Calculated properties

| Compound | System | Functional | Remark | Result |
|---|---|---|---|---|
| cleavage of the Ge–Si bond by HF in water for the GeH₂(OH)-SiH₃ cluster model of SiGe | extra explicit waters: 3, etchant: 1 M, mechanism: associative, path: alternative to the lowest found | r2SCAN-D4/SMD//B3LYP-D4 | this method missed its lab check; ωB97M-V's barriers for Ge and SiGe are far above those from measured etch rates | activation free energy at 25 °C (largest rise from the reactants or any earlier minimum) 146.4 kJ mol⁻¹ |
| aqueous cleavage of the Si-H bond of SiH(SiH3)2-H (a cluster model of silicon) by water (helped by F⁻) | extra explicit waters: 3, etchant: 1 M, mechanism: associative | LC-ωPBE-D3(BJ)/SMD//B3LYP-D4 | this method missed its lab check | activation free energy at 25 °C (largest rise from the reactants or any earlier minimum) 114.7 kJ mol⁻¹; log10 of the Eyring rate constant per bond (s⁻¹) at 25 °C and 1 M etchant -7.3 |
| the aqueous cleavage of the Si-Si bond of Si(OSiH3)3-SiH3 (a cluster model of silicon under its native oxide) by water | 3 further explicit waters, in pure water, associative path | ωB97M-V/SMD//B3LYP-D4 | this method missed its lab check | activation free energy at 25 °C (largest rise from the reactants or any earlier minimum) 114.3 kJ mol⁻¹; log10 of the per-bond transition state theory rate in s⁻¹ at 25 °C in pure H2O -7.2 |
| breaking of the silicon-silicon bond in SiH(SiH₃)₂-SiH₃ (a molecular model of silicon) by NH₃ under aqueous conditions | microsolvated by 3 additional H2O, c(etchant) = 1 mol/L, direct path without an adduct | r2SCAN-D4/SMD//B3LYP-D4 | this method missed its lab check | activation free energy at 25 °C (largest rise from the reactants or any earlier minimum) 146.8 kJ mol⁻¹; log10 of the Eyring rate constant per bond (s⁻¹) at 25 °C and 1 M etchant -12.9 |